SnMn2Fe in Fm-3m by PET-OMat-S (machine-learned potential) (remark: without LO-TO splitting) → highest zone-center phonon 254 cm⁻¹
CsCl-type PdMg by EAM (force field) (remark: without LO-TO splitting) → highest zone-center phonon 279 cm⁻¹
ordered GaSe0.25S0.75 in P3m1, under biaxial strain of +1.5% in the (0001) plane by PET-OMat-S+D3(BJ) (machine-learned potential) (remark: without LO-TO splitting) → highest zone-center phonon 336 cm⁻¹
Co3Ru3Sc2C2 in P-4m2 by PET-OMat-S (machine-learned potential) (remark: without LO-TO splitting) → highest zone-center phonon 690 cm⁻¹